DFT results

the reaction Mo(NH2)I3* → Mo(NH2)I2* + I* on Mo/N-terminated β-Mo2N(001); rev-vdW-DF2 (remark: the program warned about an electronic state; further bonds break past the saddle); molybdenum-iodine distance in the activated complex (bond being broken) 3.27 angstrom; magnitude of the imaginary vibrational wavenumber at the saddle point, slab kept rigid 50 cm⁻¹; net charge on the adsorbate at the saddle point (Bader partitioning) -1.01 e; E_ZPE(TS) − E_ZPE(IS) -0.02 eV
surface reaction MoI₄* + Si* → MoI₃* + SiI* on the Si-terminated (112) surface of tetragonal MoSi₂; rev-vdW-DF2 (remark: a lower path, on which other bonds change too, may exist); molybdenum-iodine distance in the activated complex (bond being broken) 5.22 angstrom; I–Si distance in the transition state, forming bond 2.71 angstrom; magnitude of the imaginary vibrational wavenumber at the saddle point, slab kept rigid 33 cm⁻¹; net charge on the adsorbate at the saddle point (Bader partitioning) -0.69 e; E_ZPE(TS) − E_ZPE(IS) 0.00 eV